Calculated properties

formula  space group  system  functional  remark  result
the reaction CH3OH* → CH3O* + H* on Ir(111) precovered with 2.5 Me-amd per nm²  -  1.61 nm² cell, Me-amd: N,N'-dimethylacetamidinate  harmonic transition-state theory on rev-vdW-DF2  this method missed its lab check on clean surfaces' barriers; any barrier to entering the layer is left out  log10 of the reaction probability per collision from the gas (300 °C, if the layer doesn't block it) -2.8
Si dangling bond with three N back-bonds plus an added S atom near the interface between Si3N4 and the polar faces of GaN  -  1.0 Å inside the a-Si3N4 layer, measured from interface 2 with the N-face (000-1) of GaN  HISS  one site in one model; the site was built around H, so may be tight; a lower structure may be missing; the passivant also bonds to other atoms; its rebonding leaves an atom further out short of a bond; not checked against measurements  binding energy (positive if bound) relative to a free S atom (charge +1 before and after) 2.76 eV; binding energy (positive if bound) relative to a free S atom (Fermi level at the VBM of GaN) 2.76 eV; binding energy (positive if bound) relative to a free S atom (Fermi level at mid-gap of GaN) 2.76 eV
sinoite (disilicon dinitride oxide)  -  carbon on the nitrogen site complexed with phosphorus on the silicon site, charge -1, spin 1/2, about C1 symmetry, nucleus: P with 1 C at 1.71 Å, 1 O at 1.74 Å and 2 N at 1.74 to 1.86 Å, part of the defect and with the most spin  DD-PBE0 on HSE06 geometries  this charge is never the stable one; the isotropic part lacks core polarization  isotropic ³¹P hyperfine coupling a 3195 MHz; axial ³¹P hyperfine coupling b (A∥ = a + 2b) 134 MHz
adsorption system of C2H6 on hydroxylated HfO2(001) (monoclinic phase), 7.6 bridging OH nm^-2  -  adsorbed without dissociation, 0.95/nm²  r2SCAN+rVV10  -  shortest nonbonded distance from adsorbate H to surface Hf 2.87 Å; largest change in C-H bond length on adsorption 0.006 Å; largest change in C-C bond length on adsorption -0.001 Å
m-zirconium dioxide  -  selenium on the oxygen site, O sublattice position coordinated by 3 Zr atoms, mean separation 2.09 Å, total spin magnetization 0 μB (charge state +4), 1 μB (charge state +3), metastable state of the +4 defect  HISS  it has rearranged away from the named sites; one charge is never the lowest (negative U); the host also self-traps holes; such barriers missed their lab check, and real ones can be far lower  classical capture barrier from the configuration-coordinate curves (hole capture at charge +3) 0.03 eV; Marcus capture barrier (hole capture at charge +3) 0.06 eV
decomposition of TiBr4* into TiBr3* and Br* over Si-terminated C54 TiSi2(111) with N(CH3)2 preadsorbed at 3.7 × 10¹⁴ cm⁻²  -  lateral cell area: 1.36 nm²  r2SCAN+rVV10//rev-vdW-DF2  the same calculation in rev-vdW-DF2 missed its lab check on clean surfaces' barriers; the surface itself rearranges; the layer rearranges into a higher form than its reference, and a lower one may exist; the barrier may be far too high, as the top wasn't joined to the reactant; no saddle, as the path falls straight to the products  energy of the proposed path's top relative to the gas-phase reactant 0.55 eV
hexacoordinate site on the (100) face of ScF3  -  reaction Sc(NMe2)3* → Sc vacancy + Sc(NMe2)3(g) at a top Sc atom (originally bonded to 6 F), A = 1.62 nm² per surface cell  RPBE//r2SCAN+rVV10  not checked against measurements; a state may be metastable; includes a rearrangement of the surface; the vacancy's form may be peculiar to r2SCAN+rVV10  desorption energy of the etch product 1.88 eV
hydroxylated α-Al2O3(0001) with 5.1 terminal and 5.1 bridging OH per nm²  -  reaction O-H* + MgCp2 → O-Mg(C5H5)* + CpH (first ligand exchange), lateral cell size 1.37 nm²  r2SCAN+rVV10  a ligand has slipped in that state; includes a rearrangement of the surface; other bonds change too  zero-point correction to the adsorption energy before reaction -0.03 eV
the first transition state in the aqueous cleavage of the In-O bond of In(OH)2(H2O)-OIn(OH)2(H2O) (a cluster model of In2O3) by HF  -  3 further explicit waters, etchant at 1 mol/L, a path on which the metal first binds the new group; at this point: In-F forms  B3LYP-D4/C-PCM  -  magnitude of the imaginary frequency 103 cm-1; In-F distance (forming bond) 2.539 Å
amorphous In-Ga oxide (In:Ga = 1:1)  -  O atom (bonded to 2 In and 1 Ga; 3.26 Å from the defect) at an O vacancy holding one H (charge +1; as H on metal; the missing O was bonded to 2 In and 1 Ga; nearest metals Ga at 1.7 Å, In at 2.2 Å, In at 2.3 Å, In at 3.6 Å and In at 3.7 Å)  DFT (r2SCAN)  such values missed their lab check; a learned potential made the glass  quadrupole coupling C_Q of ¹⁷O 3.70 MHz; field-gradient asymmetry η 0.61
missing O atom with F added, near the boundary of amorphous HfO2 on amorphous SiO2 (model 2)  -  1.0 Å deep in a-HfO2, measured from interface 1  DFT (r2SCAN)  one site in one model; a lower structure may be missing; not checked against measurements  passivation reaction energy (negative if exothermic) exchanging atoms with F2 molecules (Fermi level at mid-gap of amorphous HfO2) -5.69 eV; passivation reaction energy (negative if exothermic) from HF, releasing 1/2 H2 (Fermi level at mid-gap of amorphous HfO2) -2.87 eV
a shorted capacitor of wurtzite Ga0.67Sc0.33N (0001) between Zr(0001) electrodes  -  8 cation planes thick, ordered alloy with zigzag chains of the rarer cation, hcp Zr strained to fit the film, single domain, planes counted from the interface that the polarization points away from  r2SCAN+rVV10  not checked against measurements; an interface reacted  mean cation Bader charge in cation plane 7 1.26 e; mean cation Bader charge in cation plane 8 -0.15 e
Ge(111) with a monolayer of H (one on each outermost Ge atom)  -  etch step (*Ge)SiHCl2 + H2O(g) → *GeH + SiHCl2(OH)(g) (H2O breaking the last Si-Ge back bond), 1.25 nm² slab model  HSE06-D3(BJ)//r2SCAN+rVV10  not checked against measurements  adsorption energy before reaction (negative if bound) -0.19 eV; reaction energy (from the separated reactants to the separated products) -0.29 eV; reaction energy (from the separated reactants to the adsorbed products, before desorption) -0.61 eV; desorption energy of the gaseous product 0.33 eV
amorphous ternary oxide containing indium and gallium in a mole ratio of 1 to 2  -  O atom (bonded to 1 In and 2 Ga at 1.83 to 2.36 Å), defect-free quenched configuration #3  HSE06 on r2SCAN geometries  such values missed their lab check; a learned potential made the glass  quadrupole coupling C_Q of ¹⁷O 5.40 MHz
zinc blende GaN with Mg on 4.17% of the cation sites and Ge on 4.17% of the cation sites  -  stress-free, one quasi-random Ga44Mg2Ge2N48 cell  r2SCAN+rVV10  not checked against measurements  lattice constant a 4.495 Å
Ru  P63/mmc  randomly placed Zr atoms on Ru sites, 12.0 per 100 lattice sites, atoms at rest, averaged over directions  LDA + Kubo-Greenwood on PBEsol geometries  -  residual resistivity 51.9 μΩ cm; residual resistivity per defect concentration 4.3 μΩ cm per % of sites
vapor-phase reaction of the amidinate Rh(Me-amd)(CO) with HBr yielding RhH(Me-amd)Br(CO)  -  Me-amd: N,N'-dimethylacetamidinate  ωB97M-V//ωB97X-D3(BJ)  this method missed its lab check on transition metals' reaction enthalpies  reaction enthalpy at 298 K -156.1 kJ/mol; Gibbs energy of reaction at 100 °C and 1 bar -100.0 kJ/mol; Gibbs energy of reaction at 200 °C and 1 bar -84.6 kJ/mol; Gibbs energy of reaction at 300 °C and 1 bar -69.2 kJ/mol; Gibbs energy of reaction at 400 °C and 1 bar -53.9 kJ/mol
amorphous ternary oxide containing gallium and zinc in a mole ratio of 2 to 1  -  O atom (neighbours Ga at 1.87 Å (which has 4 O), Ga at 1.87 Å (4 O), Ga at 2.07 Å (3 O); 3.14 Å from the defect) at an O vacancy (charge 0; the missing O was bonded to 3 Ga; nearest metals Ga at 1.4 Å, Ga at 1.5 Å, Ga at 2.8 Å, Ga at 3.4 Å and Ga at 3.6 Å), 1 eV broadening, energies calibrated against the measured ZnO peak  r2SCAN with half a core hole  not checked against measurements; a learned potential made the glass; includes a lasting rearrangement of the glass  peak cross-section of the O K-edge absorption (the only peak) 1.21 Mb
HfZrO4  Pc  Ta on Hf's site next to Y on Hf's site, polar orthorhombic phase, Hf and Zr in alternate (001) planes, charge +1, spin 1/2, about C1 symmetry, nucleus: Hf with 7 O at 2.03 to 2.22 Å, 2.21 Å from the atom with the most spin  DD-PBE0 on HSE06 geometries  a lower, rearranged state exists; the isotropic part lacks core polarization  isotropic ¹⁷⁷Hf hyperfine coupling a -21.3 MHz; axial ¹⁷⁷Hf hyperfine coupling b (A∥ = a + 2b) -0.68 MHz
amorphous phase of In-Ga-Zn-O with 5:1:6 cation stoichiometry  -  O atom (bonded to 4 Zn; 2.99 Å from the defect) at an O vacancy holding one H (charge -1; as H on metal; the missing O was bonded to 1 In and 2 Zn; nearest metals Zn at 1.9 Å, Zn at 2.0 Å, In at 2.4 Å, In at 2.7 Å and Zn at 2.8 Å)  DFT (r2SCAN)  such values missed their lab check; a learned potential made the glass; metals trap two of the electrons, and in HSE06 such forms are almost never as stable as charge +1  quadrupole coupling C_Q of ¹⁷O -1.53 MHz; field-gradient asymmetry η 0.54
dissociation of adsorbed SiH3Cl into adsorbed SiH2Cl and H on the Cl-covered, Si-terminated TaSi2(10-12) surface (9.2 Cl nm⁻²)  -  lateral cell area: 1.53 nm²  optB88-vdW//rev-vdW-DF2  the same calculation in rev-vdW-DF2 missed its lab check on clean surfaces' barriers; the layer has a lower arrangement that the search missed; the barrier may be too high, as the path starts above the reactants' lowest state; the surface itself rearranges; counts from the reactant's rearranged layer; the top may be too high, as its layer is in a higher form than the reactant's; may include a further rebuilding of the surface; the layer is metastable  energy of the transition state relative to the gas-phase reactant 1.40 eV
near-interface C_Si in SiO2/4H-SiC (polar faces)  -  1.3 Å deep in a-SiO2 on C-face 4H-SiC (000-1), interface 2, 4 O neighbours  HISS  one site in one model; involves a charge that breaks a bond of the interface's own; the same calculation in HSE06 missed its lab check  effective correlation energy U (charge 0) 2.83 eV
Pt  Fm-3m  kink in the A step (close-packed, with a square microfacet) on the (111) surface, unreconstructed, from the vicinal (15 13 23) surface with kinks 12.5 Å apart and terraces 9.1 Å wide, mean over the Pt atoms with 10 neighbours within 3.32 Å  DFT (PBEsol)  -  mean change in its bond lengths from the bulk 0.7 %
non-polar orthorhombic (Pbcn) ZrO2 with Se on 3.12% of the anion sites  -  stress-free, Zr32O62Se2 cell  r2SCAN+rVV10  not checked against measurements  shortest edge of the pseudocubic cell 5.074 Å; middle edge of the pseudocubic cell 5.223 Å; longest edge of the pseudocubic cell 5.648 Å